DFT results

the reaction cyclo[CCH(O)CH2CH2CHCH]* → cyclo[CCH(O)CH2CHCHCH]* + H* on Ru(10-11) / harmonic transition-state theory on r2SCAN+rVV10//rev-vdW-DF2 (remark: the same calculation in rev-vdW-DF2 missed its lab check on barriers) / log10 k_f(200 °C) in s⁻¹ 11.2 / log10 k_f(300 °C) in s⁻¹ 11.6 / log10 k_f(400 °C) in s⁻¹ 11.9 / 300 °C reverse rate constant per site at unit coverages, log10(k/s⁻¹) 6.2
Ta at the coincidence interface of Ru(0001) with Al-terminated α-Al2O3(0001), one solute atom per 0.76 nm², matched at 3:1 surface cells, rotated by 30°, Al2O3 strained by -1.6% and -1.6% / RPBE (remark: not checked against measurements; an idealized interface, with no sites tried inside the Al2O3; the cell's two interfaces act on each other across the thin layer; a lower structure may exist; a lower, rearranged form isn't counted) / segregation energy at the preferred site with respect to the substitutional position in bulk Ru (negative = exothermic) -0.38 eV
amorphous In-Ga-Zn oxide (In:Ga:Zn = 2:1:1), In atom (neighbours O at 2.08, 2.08, 2.18, 2.18 and 2.55 Å; nearest metal Zn at 3.18 Å; 4.01 Å from the defect) at an O vacancy (charge +1; the missing O was bonded to 3 In and 1 Ga; nearest metals In at 1.9 Å, In at 2.0 Å, Ga at 2.4 Å, In at 2.8 Å and Zn at 3.3 Å) / r²SCAN (remark: a learned potential made the glass; it may ionize in a larger cell; this form is never the stable one in HSE06) / site-projected s spin magnetisation (PAW sphere) 0.003 electrons / p-projected spin density integrated over the atomic PAW sphere 0.001 electrons / d-projected spin population within the atomic PAW sphere 0.000 electrons
rock-salt TiN (Fm-3m), S on N's site / GGA-PBEsol (remark: not checked against measurements) / trace of the relaxation volume tensor 10.6 Å3 / dE_f/dε for biaxial strain in the (001) plane, tension positive -317 meV/% / formation energy change per unit tensile strain under [100] uniaxial stress -132 meV/%
a single Cu adatom on bare InAs(110) / HSE06//r2SCAN+rVV10 (remark: the same calculation in r2SCAN+rVV10 missed its lab check on barriers; the adatom is metastable, as it's lower once it enters or rearranges the surface) / minimum activation energy for surface diffusion by hopping 0.370 eV / surface migration energy by the hopping mechanism, second easiest direction 0.728 eV
oxygen vacancy (V_O) close to the interface between amorphous HfO2 and amorphous InGaZn4O7, 1.8 Å into the amorphous HfO2 from interface 2, total charge +1, reaction: H in the O vacancy → the vacancy + H on a nearby anion / r²SCAN (remark: one path at one site in one model; the products have a lower arrangement; only H's modes are counted; not checked against measurements) / zero-point energy correction to the forward activation energy, with hydrogen -0.090 eV / zero-point energy of the transition state minus that of the reactant state, with deuterium -0.064 eV / ΔE_ZPE,rev (H) -0.200 eV / ZPVE correction to the reverse reaction barrier with D -0.141 eV / zero-point energy contribution to ΔE of reaction, with hydrogen 0.110 eV / zero-point energy correction to the reaction energy, with deuterium 0.078 eV
free-standing wz-GaN(10-10) (bulk space group P6_3mc, thickness of 6 cation layers), at -2% biaxial strain, bare / one-shot HSE06 on r2SCAN+rVV10 orbitals and geometries (remark: not checked against measurements) / specific surface energy (mean of both faces, relative to the equally strained crystal) 1.93 J/m2 / energy relative to the bulk wurtzite (P63mc) phase without strain 340.7 meV per cation / energy of the equally strained crystal that it was cut from relative to the bulk wurtzite (P63mc) phase without strain 21.7 meV per cation
Si dangling bond back-bonded to three C atoms near the interface of SiO2 on the polar (0001) and (000-1) faces of 4H-SiC, 0.8 Å into the 4H-SiC from interface 1, the Si face, (0001), of 4H-SiC against SiO2, total charge 0, reaction: Si• + HF → Si-F + H / HSE (remark: one path at one site in one model; the released atom ends up bonded, not free; not checked against measurements) / ΔE_rxn -1.59 eV